First-principles data

Ag2HgSiTe2Se2 (space group C2), Bi on Te's site
functional: r2SCAN+rVV10, against HSE06's band edges
donor ionisation energy (E_C − E_D): 0.75 eV
acceptor level above the VBM: 0.77 eV
depth of the deepest CTL from the closest band edge: 0.26 eV
defect luminescence band maximum: 0.54 eV
classical energy barrier to non-radiative capture at the defect: 0.33 eV

WO3 (space group P21/c), interstitial K
functional: a hydrogen-like model (on r2SCAN's band mass)
remark: a hydrogen-like estimate
donor ionisation energy (E_C − E_D): 0.02 eV
depth of the deepest CTL from the closest band edge: 0.02 eV

PbZrO3 (space group Pbam), interstitial Cu
functional: r2SCAN, against HSE06's band edges
donor ionisation energy (E_C − E_D): 0.38 eV
acceptor level above the VBM: 3.48 eV
depth of the deepest CTL from the closest band edge: 1.37 eV

tin oxide (Sn3O4) (space group P21/c, No. 14), interstitial Mg atom
functional: r2SCAN+rVV10, against HSE06's band edges
donor ionisation energy (E_C − E_D): 0.51 eV
depth of the deepest CTL from the closest band edge: 0.51 eV

yttrium indium oxide (Y3InO6) (space group R-3, No. 148), interstitial Fe atom
functional: r2SCAN, against HSE06's band edges
donor ionisation energy (E_C − E_D): 1.88 eV
acceptor level above the VBM: 4.09 eV
depth of the deepest CTL from the closest band edge: 1.95 eV

magnesium mercury telluride (MgHgTe2) (space group R3m, No. 160), interstitial Ag atom
functional: a hydrogen-like model (on r2SCAN+rVV10's band mass)
remark: a hydrogen-like estimate
donor ionisation energy (E_C − E_D): 0.01 eV
depth of the deepest CTL from the closest band edge: 0.01 eV

wolframite InTaO4, interstitial Ni atom
functional: r2SCAN, against HSE06's band edges
donor ionisation energy (E_C − E_D): 1.05 eV
depth of the deepest CTL from the closest band edge: 1.41 eV
acceptor level above the VBM: 4.89 eV

Zn3TeSe2 (space group Cc, No. 9), interstitial C atom
functional: r2SCAN+rVV10, against HSE06's band edges
donor ionisation energy (E_C − E_D): 1.71 eV
acceptor level above the VBM: 1.69 eV
depth of the deepest CTL from the closest band edge: 0.58 eV